Calculated properties

At the r²SCAN level, TaVSi [P4/nmm] shows an imaginary part of the interband dielectric function at 3 eV of 19 and an imaginary part of the interband dielectric function at 5 eV of 8.4.
According to r²SCAN, Rh3PdGa4 [Pmmm] has an imaginary part of the interband dielectric function at 3 eV of 11 and an imaginary part of the interband dielectric function at 5 eV of 5.2.
At the r²SCAN level, Cu4RhSc5 [P4/mmm] shows an imaginary part of the interband dielectric function at 3 eV of 7.8 and an imaginary part of the interband dielectric function at 5 eV of 9.0.
At the r²SCAN level, PS3Sc4 [I4/mmm] shows an imaginary part of the interband dielectric function at 3 eV of 3.4 and an imaginary part of the interband dielectric function at 5 eV of 6.7.
At the r²SCAN level, CoHf2P [P21/m] shows an imaginary part of the interband dielectric function at 0.5 eV of 52, an imaginary part of the interband dielectric function at 0.75 eV of 39, an imaginary part of the interband dielectric function at 1 eV of 33, an imaginary part of the interband dielectric function at 1.25 eV of 26, an imaginary part of the interband dielectric function at 1.5 eV of 20 and an imaginary part of the interband dielectric function at 2 eV of 15.
According to r²SCAN, Ba2RhZn2 [C2/m] has an imaginary part of the interband dielectric function at 0.5 eV of 48, an imaginary part of the interband dielectric function at 0.75 eV of 33, an imaginary part of the interband dielectric function at 1 eV of 25, an imaginary part of the interband dielectric function at 1.25 eV of 22, an imaginary part of the interband dielectric function at 1.5 eV of 20 and an imaginary part of the interband dielectric function at 2 eV of 16.
According to r²SCAN, CuRh2Zn [P4/mmm] has an imaginary part of the interband dielectric function at 0.5 eV of 87, an imaginary part of the interband dielectric function at 0.75 eV of 51, an imaginary part of the interband dielectric function at 1 eV of 28, an imaginary part of the interband dielectric function at 1.25 eV of 22, an imaginary part of the interband dielectric function at 1.5 eV of 19 and an imaginary part of the interband dielectric function at 2 eV of 14.
At the r²SCAN level, Ba2GaGe3Mg4 [P-4m2] shows an imaginary part of the interband dielectric function at 0.5 eV of 26, an imaginary part of the interband dielectric function at 0.75 eV of 19, an imaginary part of the interband dielectric function at 1 eV of 16, an imaginary part of the interband dielectric function at 1.25 eV of 10, an imaginary part of the interband dielectric function at 1.5 eV of 8.2 and an imaginary part of the interband dielectric function at 2 eV of 10.